DFT results

WC predicts that Hf3ZrCN3 in R3m (uniaxial [0001] strain of +1%) has a near-Fermi-level density of states (DOS, window half-width ≈ 0.2 eV) of 0.292 states/eV per atom.
PBE gives FeNiB in Fmmm a near-Fermi-level density of states (DOS, window half-width ≈ 0.2 eV) of 0.829 states/eV per atom, a spin polarization around the Fermi energy of -6.56 % and a highest spin magnetic moment among all atomic sites of 1.603 Bohr magnetons.
AM05 predicts that LiPtF6 in R-3 (uniaxial [0001] strain of -0.5%) has a near-Fermi-level density of states (DOS, window half-width ≈ 0.2 eV) of 0.928 states/eV per atom.
LAK gives ordered Ta0.5Nb0.5N in Pmma (uniaxial [010] strain of -0.5%) a near-Fermi-level density of states (DOS, window half-width ≈ 0.2 eV) of 0.144 states/eV per atom.